Calculated properties

Crystal & Space group & Method & Mean atomic volume [Å^3/atom] \\
\hline
Nb3Ni & Cmmm & r2SCAN & 16.1 \\
Ba$_2$CaMg & Imm2 & r2SCAN & 48.1 \\